DFT results

formula & system & functional & remark & result \\
\hline
Rh_4 cluster on the clean wurtzite ZnO(10-10) surface & lowest-lying isomer found, unreacted with the support & DFT (PBEsol) & the same calculation in r2SCAN+rVV10 missed its lab check; the intact adatom is only metastable; its magnetic state differs between methods & energy per atom to break the cluster up completely into isolated adatoms on the surface 1.56 eV; reaction energy for cluster(N) → cluster(N−1) + isolated adatom, all adsorbed 2.19 eV \\
Rh_4 cluster on the bare (0001) surface of hexagonal La$_2$O$_3$ & lowest-lying isomer found, unreacted with the support & rev-vdW-DF2 & the same calculation in r2SCAN+rVV10 missed its lab check & energy per atom to break the cluster up completely into isolated adatoms on the surface 1.22 eV; reaction energy for cluster(N) → cluster(N−1) + isolated adatom, all adsorbed 2.34 eV; energy per atom above the bulk-metal reference 2.21 eV; average energy per atom needed to remove all atoms of the cluster from the surface to vacuum as free atoms 3.90 eV; dissociation energy into adsorbed 2-atom and 2-atom clusters 2.80 eV \\
Re cluster with 3 atoms on Ti(0001) & lowest-lying isomer found, unreacted with the support & RPBE & the same calculation in r2SCAN+rVV10 missed its lab check; the slab's magnetism may be an artefact & energy per atom to break the cluster up completely into isolated adatoms on the surface 0.19 eV; reaction energy for cluster(N) → cluster(N−1) + isolated adatom, all adsorbed 0.41 eV; energy per atom above the bulk-metal reference 0.96 eV; average energy per atom needed to remove all atoms of the cluster from the surface to vacuum as free atoms 6.09 eV \\
a 5-atom Zn cluster on hydroxylated α-Al2O3(0001), with 15.3 bridging OH per nm² & lowest form found, unreacted with the surface & r2SCAN+rVV10 & this method missed its lab check & energy per atom to break the cluster up completely into isolated adatoms on the surface 0.33 eV; reaction energy for cluster(N) → cluster(N−1) + isolated adatom, all adsorbed 0.35 eV; energy per atom above the bulk-metal reference 1.09 eV; average energy per atom needed to remove all atoms of the cluster from the surface to vacuum as free atoms 0.60 eV; dissociation energy into adsorbed 3-atom and 2-atom clusters 1.15 eV \\
Ir_2 on Si(100)-(2×1) fully terminated by H at one H per dimer atom & putative ground state, reactive adsorption included & r2SCAN+rVV10 & this method missed its lab check; an atom lies within the surface; the lowest form lies wholly beneath the top layer; it reacts with the surface, and a lower structure may well be missing & energy per atom to break the cluster up completely into isolated adatoms on the surface 0.22 eV \\
MgO(100)-supported Mn_6 cluster (bare support) & lowest-lying isomer found, unreacted with the support & DFT (PBEsol) & the same calculation in r2SCAN+rVV10 missed its lab check; a cluster changed between flat and heaped in this method & energy per atom to break the cluster up completely into isolated adatoms on the surface 1.33 eV; reaction energy for cluster(N) → cluster(N−1) + isolated adatom, all adsorbed 1.84 eV; average energy per atom needed to remove all atoms of the cluster from the surface to vacuum as free atoms 2.38 eV; dissociation energy into adsorbed 4-atom and 2-atom clusters 2.96 eV; dissociation energy into adsorbed 3-atom and 3-atom clusters 3.53 eV \\
Co5 cluster adsorbed on the clean (001) surface of monoclinic WO$_3$ & lowest-lying isomer found, unreacted with the support & DFT (PBEsol) & the same calculation in r2SCAN+rVV10 missed its lab check; may include a change of the surface itself; an atom lies within the surface; includes the cost of raising sunken adatoms to the surface & energy per atom to break the cluster up completely into isolated adatoms on the surface -0.04 eV; reaction energy for cluster(N) → cluster(N−1) + isolated adatom, all adsorbed 0.19 eV \\
Mg_2/CoSi$_2$(111) (bare, Si-Co-Si-terminated) & lowest-lying isomer found, unreacted with the support & r2SCAN+rVV10 & this method missed its lab check & energy per atom to break the cluster up completely into isolated adatoms on the surface -0.17 eV; reaction energy for cluster(N) → cluster(N−1) + isolated adatom, all adsorbed -0.35 eV; energy per atom above the bulk-metal reference -1.22 eV; average energy per atom needed to remove all atoms of the cluster from the surface to vacuum as free atoms 3.04 eV \\
a 4-atom Mn cluster on Ru(0001), with a full layer of H in fcc hollows & lowest form found, unreacted with the surface & r2SCAN+rVV10 & this method missed its lab check; a larger cell may hold a lower, longer shape; rests on an intact structure that is metastable against reacting with the surface & energy per atom to break the cluster up completely into isolated adatoms on the surface 0.36 eV; reaction energy for cluster(N) → cluster(N−1) + isolated adatom, all adsorbed 0.50 eV; average energy per atom needed to remove all atoms of the cluster from the surface to vacuum as free atoms 2.98 eV; dissociation energy into adsorbed 2-atom and 2-atom clusters 0.96 eV \\
a 3-atom Re cluster on 4H-SiC(0001), with one H on each top Si atom & lowest form found, including any reaction with the surface & DFT (PBEsol) & the same calculation in r2SCAN+rVV10 missed its lab check; it reacts with the surface, and a lower structure may well be missing & energy per atom to break the cluster up completely into isolated adatoms on the surface 1.42 eV; energy per atom above the bulk-metal reference 3.18 eV; average energy per atom needed to remove all atoms of the cluster from the surface to vacuum as free atoms 5.60 eV \\
Mn cluster with 5 atoms on Ir(111) & lowest-lying isomer found, unreacted with the support & r2SCAN+rVV10 & this method missed its lab check & energy per atom to break the cluster up completely into isolated adatoms on the surface 0.04 eV; reaction energy for cluster(N) → cluster(N−1) + isolated adatom, all adsorbed 0.17 eV; average energy per atom needed to remove all atoms of the cluster from the surface to vacuum as free atoms 3.99 eV; dissociation energy into adsorbed 3-atom and 2-atom clusters 0.17 eV \\
6-atom Pd cluster on bare β-Si$_3$N$_4$(0001) & lowest-lying isomer found, unreacted with the support & DFT (PBEsol) & the same calculation in r2SCAN+rVV10 missed its lab check; a larger cell may hold a lower, longer shape; the surface is metastable, as it has a lower form; the flat form isn't level & energy per atom to break the cluster up completely into isolated adatoms on the surface -0.20 eV; reaction energy for cluster(N) → cluster(N−1) + isolated adatom, all adsorbed -0.20 eV; energy per atom above the bulk-metal reference 0.13 eV; average energy per atom needed to remove all atoms of the cluster from the surface to vacuum as free atoms 4.31 eV; dissociation energy into adsorbed 4-atom and 2-atom clusters -0.42 eV; dissociation energy into adsorbed 3-atom and 3-atom clusters -0.70 eV \\
W_3 cluster on the buckled-dimer p(2×2) reconstruction of clean Si$_{0.5}$Ge$_{0.5}$(100) & putative ground state, reactive adsorption included & r2SCAN+rVV10 & this method missed its lab check; may include a change of the surface itself; an atom lies within the surface; it reacts with the surface, and a lower structure may well be missing & energy per atom to break the cluster up completely into isolated adatoms on the surface 1.11 eV; energy per atom above the bulk-metal reference 1.62 eV; average energy per atom needed to remove all atoms of the cluster from the surface to vacuum as free atoms 6.73 eV \\
Pt cluster with 5 atoms on θ-TaN(0001), the next N sites being fully occupied by NH & lowest-lying isomer found, unreacted with the support & DFT (PBEsol) & the same calculation in r2SCAN+rVV10 missed its lab check; a larger cell may hold a lower, longer shape; rests on an intact structure that is metastable against reacting with the surface; an idealized termination & energy per atom to break the cluster up completely into isolated adatoms on the surface 1.83 eV; reaction energy for cluster(N) → cluster(N−1) + isolated adatom, all adsorbed 2.76 eV; energy per atom above the bulk-metal reference 2.31 eV; dissociation energy into adsorbed 3-atom and 2-atom clusters 3.02 eV \\
a 2-atom Mn cluster on Ta(110) & lowest form found, unreacted with the surface & DFT (PBEsol) & the same calculation in r2SCAN+rVV10 missed its lab check & energy per atom to break the cluster up completely into isolated adatoms on the surface 0.10 eV; reaction energy for cluster(N) → cluster(N−1) + isolated adatom, all adsorbed 0.19 eV; average energy per atom needed to remove all atoms of the cluster from the surface to vacuum as free atoms 3.91 eV \\
RuAl(110)-supported Ti_4 cluster (bare support) & lowest-lying isomer found, unreacted with the support & r2SCAN+rVV10 & this method missed its lab check; the program warned about an electronic state; the slab's magnetism may be an artefact & energy per atom to break the cluster up completely into isolated adatoms on the surface -0.26 eV; reaction energy for cluster(N) → cluster(N−1) + isolated adatom, all adsorbed -0.43 eV; energy per atom above the bulk-metal reference -0.47 eV; average energy per atom needed to remove all atoms of the cluster from the surface to vacuum as free atoms 5.34 eV; dissociation energy into adsorbed 2-atom and 2-atom clusters -0.67 eV \\
5-atom aluminum cluster supported on monolayer HfS$_2$ in the 1T phase & lowest-lying isomer found, unreacted with the support & r2SCAN+rVV10 & this method missed its lab check & energy per atom to break the cluster up completely into isolated adatoms on the surface 0.08 eV; reaction energy for cluster(N) → cluster(N−1) + isolated adatom, all adsorbed 0.02 eV; energy per atom above the bulk-metal reference 1.28 eV; average energy per atom needed to remove all atoms of the cluster from the surface to vacuum as free atoms 2.46 eV; dissociation energy into adsorbed 3-atom and 2-atom clusters 0.44 eV \\
Fe_3 adsorbed on the (2×1) O/Mo(110) surface with 0.50 ML O in triply coordinated sites & putative ground state, reactive adsorption included & r2SCAN+rVV10 & this method missed its lab check; it reacts with the surface, and a lower structure may well be missing; its magnetic state differs between methods & energy per atom to break the cluster up completely into isolated adatoms on the surface 0.59 eV; energy per atom above the bulk-metal reference 0.94 eV; average energy per atom needed to remove all atoms of the cluster from the surface to vacuum as free atoms 3.95 eV \\
a 4-atom Co cluster on TiN(111), with a full layer of O in the places of the next N, and H on one O in three & lowest form found, unreacted with the surface & RPBE & the same calculation in r2SCAN+rVV10 missed its lab check; rests on an intact structure that is metastable against reacting with the surface; an idealized termination & energy per atom to break the cluster up completely into isolated adatoms on the surface 1.09 eV; reaction energy for cluster(N) → cluster(N−1) + isolated adatom, all adsorbed 1.63 eV; energy per atom above the bulk-metal reference 2.20 eV; average energy per atom needed to remove all atoms of the cluster from the surface to vacuum as free atoms 2.15 eV; dissociation energy into adsorbed 2-atom and 2-atom clusters 1.89 eV \\
a 3-atom Zn cluster on α-cristobalite SiO2(101) with 4.9 single silanols per nm² & lowest form found, unreacted with the surface & r2SCAN+rVV10 & this method missed its lab check & energy per atom to break the cluster up completely into isolated adatoms on the surface 0.16 eV; reaction energy for cluster(N) → cluster(N−1) + isolated adatom, all adsorbed 0.34 eV; energy per atom above the bulk-metal reference 1.37 eV; average energy per atom needed to remove all atoms of the cluster from the surface to vacuum as free atoms 0.32 eV \\
Bi cluster with 5 atoms on Pt(111) & lowest-lying isomer found, unreacted with the support & r2SCAN+rVV10 & this method missed its lab check; a larger cell may hold a lower, longer shape; the program warned about an electronic state & energy per atom to break the cluster up completely into isolated adatoms on the surface -0.46 eV; reaction energy for cluster(N) → cluster(N−1) + isolated adatom, all adsorbed -0.89 eV; average energy per atom needed to remove all atoms of the cluster from the surface to vacuum as free atoms 4.15 eV; dissociation energy into adsorbed 3-atom and 2-atom clusters -0.83 eV \\
TaC(100)-supported Bi_2 cluster (bare support) & lowest-lying isomer found, unreacted with the support & r2SCAN+rVV10 & this method missed its lab check & energy per atom to break the cluster up completely into isolated adatoms on the surface -0.16 eV; reaction energy for cluster(N) → cluster(N−1) + isolated adatom, all adsorbed -0.32 eV; average energy per atom needed to remove all atoms of the cluster from the surface to vacuum as free atoms 2.76 eV \\
4-atom antimony cluster on the bare (110) surface of rutile TiO$_2$ & lowest-lying isomer found, unreacted with the support & rev-vdW-DF2 & the same calculation in r2SCAN+rVV10 missed its lab check; depends on the slab's thickness & energy per atom to break the cluster up completely into isolated adatoms on the surface 1.02 eV; reaction energy for cluster(N) → cluster(N−1) + isolated adatom, all adsorbed 1.21 eV; average energy per atom needed to remove all atoms of the cluster from the surface to vacuum as free atoms 2.60 eV; dissociation energy into adsorbed 2-atom and 2-atom clusters 1.87 eV \\
Ir_2 on bare Ge(100)-p(2×2) featuring buckled surface dimers, no passivation & putative ground state, reactive adsorption included & HSE06+D3(BJ)//r2SCAN+rVV10 & the same calculation in r2SCAN+rVV10 missed its lab check; may include a change of the surface itself; an atom lies within the surface; it reacts with the surface, and a lower structure may well be missing & energy per atom to break the cluster up completely into isolated adatoms on the surface 0.17 eV \\
Au_5 adsorbed on the (2×1) O/W(110) surface with 0.50 ML O in triply coordinated sites & lowest-lying isomer found, unreacted with the support & r2SCAN+rVV10 & this method missed its lab check; a larger cell may hold a lower, longer shape & energy per atom to break the cluster up completely into isolated adatoms on the surface -0.08 eV; reaction energy for cluster(N) → cluster(N−1) + isolated adatom, all adsorbed -0.34 eV; energy per atom above the bulk-metal reference 0.41 eV; average energy per atom needed to remove all atoms of the cluster from the surface to vacuum as free atoms 3.41 eV; dissociation energy into adsorbed 3-atom and 2-atom clusters -1.01 eV \\
Sb3 cluster adsorbed on the bare WC(0001) surface with W termination & lowest-lying isomer found, unreacted with the support & DFT (PBEsol) & the same calculation in r2SCAN+rVV10 missed its lab check & energy per atom to break the cluster up completely into isolated adatoms on the surface 0.09 eV; reaction energy for cluster(N) → cluster(N−1) + isolated adatom, all adsorbed 0.22 eV; average energy per atom needed to remove all atoms of the cluster from the surface to vacuum as free atoms 4.91 eV \\
a 4-atom Al cluster on bare InP(110) & lowest form found, unreacted with the surface & rev-vdW-DF2 & the same calculation in r2SCAN+rVV10 missed its lab check; may include a change of the surface itself; the intact adatom is only metastable; rests on an intact structure that is metastable against reacting with the surface; the flat form isn't level & energy per atom to break the cluster up completely into isolated adatoms on the surface 0.39 eV; reaction energy for cluster(N) → cluster(N−1) + isolated adatom, all adsorbed 0.62 eV \\
a 4-atom Re cluster on Co(0001) & lowest form found, unreacted with the surface & RPBE & the same calculation in r2SCAN+rVV10 missed its lab check & energy per atom to break the cluster up completely into isolated adatoms on the surface 1.44 eV; reaction energy for cluster(N) → cluster(N−1) + isolated adatom, all adsorbed 2.15 eV; energy per atom above the bulk-metal reference 1.77 eV; average energy per atom needed to remove all atoms of the cluster from the surface to vacuum as free atoms 5.28 eV; dissociation energy into adsorbed 2-atom and 2-atom clusters 2.75 eV \\
3-atom Nb cluster on bare β-Mo$_2$N(001) & lowest-lying isomer found, unreacted with the support & RPBE & the same calculation in r2SCAN+rVV10 missed its lab check; rests on an intact structure that is metastable against reacting with the surface & energy per atom to break the cluster up completely into isolated adatoms on the surface 0.55 eV; reaction energy for cluster(N) → cluster(N−1) + isolated adatom, all adsorbed 0.96 eV; energy per atom above the bulk-metal reference 1.23 eV; average energy per atom needed to remove all atoms of the cluster from the surface to vacuum as free atoms 5.15 eV \\
a 2-atom Pt cluster on bare C54-TiSi2(001) & lowest form found, including any reaction with the surface & DFT (PBEsol) & the same calculation in r2SCAN+rVV10 missed its lab check; may include a change of the surface itself; it reacts with the surface, and a lower structure may well be missing; the thin slab distorts; the surface is metastable, as it has a lower form & energy per atom to break the cluster up completely into isolated adatoms on the surface 0.20 eV; energy per atom above the bulk-metal reference -0.84 eV \\
2-atom molybdenum nucleus on the surface of monolayer MoSe$_2$ & lowest-lying isomer found, unreacted with the support & DFT (PBEsol) & the same calculation in r2SCAN+rVV10 missed its lab check; rests on an intact structure that is metastable against reacting with the surface & energy per atom to break the cluster up completely into isolated adatoms on the surface 1.54 eV; reaction energy for cluster(N) → cluster(N−1) + isolated adatom, all adsorbed 3.09 eV \\
NiAl(110)-supported Sb_4 cluster (bare support) & lowest-lying isomer found, unreacted with the support & RPBE & the same calculation in r2SCAN+rVV10 missed its lab check & energy per atom to break the cluster up completely into isolated adatoms on the surface 0.12 eV; reaction energy for cluster(N) → cluster(N−1) + isolated adatom, all adsorbed 0.25 eV; average energy per atom needed to remove all atoms of the cluster from the surface to vacuum as free atoms 3.10 eV; dissociation energy into adsorbed 2-atom and 2-atom clusters 0.30 eV \\